Compound, Symmetry, Theory, Maximum thickness-shear electromechanical coupling coefficient k² [%], "Maximum effective transverse piezoelectric coefficient e31,f [C m⁻²]", Highest figure of merit for piezoelectric energy harvesting [GPa]
Cu3VTeS3, R3m, r2SCAN, 1.0, 0.17, 0.4